PBEsol gives the band of the Al-O stretch of OH bonded to Al (mixed with the motion of the slab's own bonds; 7 modes per cell) on OH-terminated α-Al2O3(0001) with 5.1 terminal OH nm⁻² and 5.1 bridging OH nm⁻² (1.4 nm² surface cell) (remark: not checked against measurements) an infrared intensity (per cell, field normal to the surface) of 230 km/mol.
one-shot HSE06 on r2SCAN+rVV10 orbitals and geometries gives an isolated slab with 8 metal-atom layers built from bulk P42/nmc Hf0.5Zr0.5O2 in the (101) orientation (indices defined for lattice constants 3.6, 3.6, 5.2 Å, hafnium and zirconium occupying alternate planes, nothing adsorbed) (remark: not checked against measurements; the k-mesh can miss a band edge) an ionisation energy (mean of both faces) of 7.88 eV, an electron affinity (mean of both faces) of 2.27 eV and a computed band gap (counting any surface states) of 5.62 eV.
rev-vdW-DF2//r2SCAN+rVV10 predicts that initially clean Al(100) after adsorption of 12.6 Cl atoms per nm² (1.27 nm² supercell) (remark: a rebuilt layer, which a real surface needn't reach; r2SCAN+rVV10 missed its lab check on level shifts) has a work function of 5.73 eV and a change in work function from the unmodified surface of 1.29 eV.
ωB97M-V/SMD//B3LYP-D4 predicts that the aqueous cleavage of the Si-Si bond of SiH2-Si on an edge of a ten-atom cage cut from silicon and capped with H, as on a (100) face (a cluster model of silicon) by HF (3 further explicit waters, etchant at 1 mol/L, direct path with no adduct) (remark: this method missed its lab check) has a gas-phase electronic part of the Gibbs energy barrier at 25 °C of 88.9 kJ/mol, a continuum solvation part of the Gibbs energy barrier at 25 °C of -23.4 kJ/mol, a zero-point part of the Gibbs energy barrier at 25 °C of -6.2 kJ/mol, a thermal enthalpy part of the Gibbs energy barrier at 25 °C of 3.3 kJ/mol and an entropic (-TΔS) part of the Gibbs energy barrier at 25 °C of 45.8 kJ/mol.
B2GP-PLYP-D3(BJ)//ωB97X-D3(BJ) predicts that the gas-phase dissociative electron attachment e⁻ + CoI3 → CoI2 + I⁻ (remark: not checked against measurements) has a thermochemical threshold energy at 0 K of -1.87 eV.
scalar-relativistic r2SCAN predicts that an isolated pair of neutral K and I atoms (lowest electronic state found, relative to the separate atoms) (remark: not checked against measurements) has an interaction energy (0.6 Å apart) of 1024.9 eV, an interaction energy (0.7 Å apart) of 616.3 eV, an interaction energy (0.8 Å apart) of 396.5 eV, an interaction energy (0.9 Å apart) of 266.5 eV, an interaction energy (1 Å apart) of 184.3 eV and an interaction energy (1.1 Å apart) of 128.7 eV.
HSE06-D3(BJ)//r2SCAN+rVV10 gives the reaction Ga(NMe2)* + F* + Ga(NMe2)3(g) → Ga(NMe2)2* + GaF(NMe2)2(g) at a top Ga atom (originally bonded to 3 F and 2 O) on fluorinated β-Ga2O3(010), with 11.6 F per nm² (1.37 nm² cell) (remark: not checked against measurements; a state may be metastable; the surface is metastable, as it has a lower form) a reaction energy of the ligand's uptake of -0.26 eV.
r2SCAN + spin-orbit coupling + Boltzmann transport with a constant mean free path predicts that SrPd5 (P6/mmm) (DFT-r2SCAN optimised crystal structure) (remark: not checked against measurements) has a transverse orbital magnetoresistance Δρ/ρ (averaged over three axes, with field times mean free path at 100 T nm) of 1.9 %, a transverse orbital magnetoresistance Δρ/ρ (averaged over three axes, with field times mean free path at 1000 T nm) of 44 %, a longitudinal orbital magnetoresistance Δρ/ρ (averaged over three axes, with field times mean free path at 100 T nm) of 0.92 % and a longitudinal orbital magnetoresistance Δρ/ρ (averaged over three axes, with field times mean free path at 1000 T nm) of 17 %.
ωB97M-V//ωB97X-D3(BJ) predicts that the reaction SbHBr(g) + e⁻ → SbH⁺(g) + Br(g) + 2e⁻ (remark: not checked against measurements) has a thermochemical threshold energy at 0 K of 11.14 eV.
r2SCAN gives (Al,Ti):HfO2, tetragonal P42/nmc, 12.5% Al plus 6.25% Ti cation-site substitution with compensating vacancies on 3.12% of O sites (fully relaxed Hf26Al4Ti2O62 supercell, one special quasi-random structure) (remark: the same calculation in r2SCAN+rVV10 missed its lab check; the polar phase is strongly distorted; the tetragonal cell is distorted, and is tetragonal only on average) an energy relative to the polar Pca21 phase of -46.2 meV per formula unit.
r2SCAN-D4//ωB97X-D3(BJ) predicts that the reaction IrO2H2(g) + e⁻ → Ir(O)H2⁺(g) + O(g) + 2e⁻ (remark: not checked against measurements) has a thermochemical threshold energy at 0 K of 14.24 eV.
r2SCAN gives an O atom (bonded to 3 In and 1 Ga; 2.82 Å from the defect) at an O vacancy holding two H (charge +2; as one H on metal and a hydroxyl; the missing O was bonded to 2 In, 1 Ga and 1 Zn; nearest metals In at 2.0 Å, In at 2.2 Å, Ga at 2.2 Å, Zn at 2.9 Å and Ga at 3.4 Å) in amorphous multicomponent oxide with In, Ga and Zn cations in a mole ratio of 3:1:2 (remark: not checked against measurements; a learned potential made the glass; without the cell's charged background, about 0.2 eV higher per unit of positive charge; with the core hole its sign may differ) an initial-state O 1s binding-energy shift (relative to its element's mean in the defect-free film) of 0.24 eV and an initial-state O 1s binding-energy shift (relative to the same atom without the defect) of -0.01 eV.